the relaxation of a second structure type (r²SCAN) gives tetragonal ZnBeO₂ (I4̄2d) a ΔEg (DFT) for the transition to the α-NaFeO₂-type phase of 0.40 eV and a volume change on transformation to the α-NaFeO₂-type structure of -12.7 %.
the relaxation of a second structure type (r²SCAN) gives tetragonal Ga₂GeSe (I4̄2d) a ΔEg (DFT) for the transition to the α-NaFeO₂-type phase of -0.84 eV and a volume change on transformation to the α-NaFeO₂-type structure of -17.3 %.
the relaxation of a second structure type (r²SCAN) predicts that cadmium germanium phosphide chalcopyrite has a ΔEg (DFT) for the transition to the α-NaFeO₂-type phase of -1.25 eV and a volume change on transformation to the α-NaFeO₂-type structure of -17.9 %.
the relaxation of a second structure type (r²SCAN) predicts that chalcopyrite zinc silicon phosphide (I4̄2d) has a ΔEg (DFT) for the transition to the α-NaFeO₂-type phase of -1.55 eV and a volume change on transformation to the α-NaFeO₂-type structure of -17.8 %.
the relaxation of a second structure type (r²SCAN+rVV10) predicts that roquesite (copper indium sulfide) has a ΔEg (DFT) for the transition to the α-NaFeO₂-type phase of -0.36 eV and a volume change on transformation to the α-NaFeO₂-type structure of -16.8 %.
the relaxation of a second structure type (r²SCAN) predicts that In2GeSe (I-42d) has a ΔEg (DFT) for the transition to the α-NaFeO₂-type phase of -0.17 eV and a volume change on transformation to the α-NaFeO₂-type structure of -19.4 %.